At the HSE06 on r2SCAN geometries level, a Zn atom (bonded to 4 O at 1.90 to 2.47 Å) in amorphous multicomponent oxide with In, Ga and Zn cations in a mole ratio of 5:1:3 (defect-free, quenched sample 2) (remark: such values missed their lab check; a learned potential made the glass) shows a quadrupole coupling C_Q of ⁶⁷Zn of 41.6 MHz.
According to PBE0-D3(BJ)//ωB97X-D3(BJ), the gas-phase ion-pair formation e⁻ + GeCl2(NH2)2 → GeCl(NH2)2⁺ + Cl⁻ + e⁻ (remark: not checked against measurements) has a thermochemical threshold energy at 0 K of 7.39 eV.
According to ωB97X-D3(BJ), gaseous Ag(allyl) (name: (allyl)silver) has a shortest Ag-C distance (center to ligand) of 2.113 Å and a longest Ag-C distance (center to ligand) of 3.874 Å.
At the LDA level, (Ca, Si)-codoped w-AlN with Ca on 16.7% and Si on 16.7% of cation sites (stress-free, one quasi-random Al32Ca8Si8N48 cell, single domain) (remark: not checked against measurements) shows an elastic constant C11 of 308 GPa, an elastic constant C12 of 133 GPa, an elastic constant C13 of 108 GPa, an elastic constant C33 of 292 GPa and an elastic constant C44 of 89 GPa.
According to r2SCAN+rVV10, polar orthorhombic (Pca21) HfO2 with Ca on 3.12% of the cation sites and compensating vacancies on 1.56% of the O sites ((111) film at -2% biaxial strain, one quasi-random Hf31CaO63 cell) has an effective coordination number of Ca of 5.9, a mean bond length of Ca of 2.275 Å, an effective coordination number of Hf of 6.7, a mean bond length of Hf of 2.115 Å, an effective coordination number of O of 3.4 and a mean bond length of O of 2.116 Å.
According to r²SCAN, InP (F-43m) with Sn on 3.7% of the In sites (7.3×10²⁰ cm⁻³) (periodic array of neutral dopants, at the undoped r2SCAN+rVV10 lattice, no spin-orbit coupling) (remark: not checked against measurements; the Fermi level is uncertain; the sampled k-points may miss some valleys) has a Fermi level above the conduction band edge of 1.021 eV.
According to LAK on r2SCAN geometries, a Ga atom (bonded to 5 O; 3.48 Å from the defect) at interstitial H (charge -1; as a hydroxyl; nearest metals Ga at 2.5 Å, Zn at 2.6 Å, Zn at 2.7 Å, In at 2.7 Å and Zn at 2.8 Å) in amorphous phase of InGaZnO4 (270 K/ps quench) (remark: such values missed their lab check; a learned potential made the glass; it may ionize in a larger cell; metals trap two of the electrons, and in HSE06 such forms are almost never as stable as charge +1; includes a lasting rearrangement of the glass; the sign means little, as η is near 1) has a quadrupole coupling C_Q of ⁷¹Ga of -12.3 MHz.
At the PBEsol level, a kink in the A step (close-packed, with a square microfacet) on the (111) surface of Cu (Fm-3m) (unreconstructed, from the vicinal (15 13 23) surface with kinks 11.4 Å apart and terraces 8.3 Å wide) shows a lowering of the kink energy by relaxation of 7 meV and a number of missing neighbours per kink (within 3.03 Å, beyond the straight step's) of 1.
According to r2SCAN+rVV10//rev-vdW-DF2, RuH(PF2)* → RuH* + PF2* on Ru(0001) (remark: this method puts whole depositions too far uphill) has a reaction energy (each species adsorbed separately) of 0.08 eV.
At the rev-vdW-DF2 level, Cu_Si in TaSi2(10-12) (Si termination, depth 0.4 Å) shows a height of Cu above the clean surface's top atoms of -0.33 Å, a displacement of Cu from the lattice site of 0.14 Å, a distance from Cu to the nearest Si of 2.49 Å, a distance from Cu to the nearest Ta of 2.67 Å, a Bader charge of Cu of -0.29 e and a largest displacement of a host atom of 0.07 Å.
According to PBEsol + SOC + Landauer transport, the (11-26)[1-100] STGB in hcp Re (remark: the same calculation in r2SCAN missed its lab check) has a specific resistance of 1.20 fΩ m², a mean electron reflection probability of 54.8 % and a Landauer conductance per area of 0.4576 ×10¹⁵ S/m².
At the LAK on r2SCAN geometries level, an O atom (bonded to 3 In; to 4 In without the defect; 2.21 Å from the defect) at an O vacancy (charge +2; the missing O was bonded to 2 In and 1 Ga; nearest metals In at 2.3 Å, Ga at 2.4 Å, In at 2.4 Å, In at 2.7 Å and Ga at 3.5 Å) in amorphous multicomponent oxide with In, Ga and Zn cations in a mole ratio of 2:1:1 (remark: such values missed their lab check; a learned potential made the glass; includes a lasting rearrangement of the glass) shows a quadrupole coupling C_Q of ¹⁷O of 5.68 MHz.